Computed values

compound  symmetry  case  theory  mean H–W distance (defect H to 2 W neighbours) [Å]
2H-WS2  P63/mmc  Ta on W's site next to interstitial H, 2H polytype, at the measured lattice, charge 0, C2v symmetry  RPBE  1.837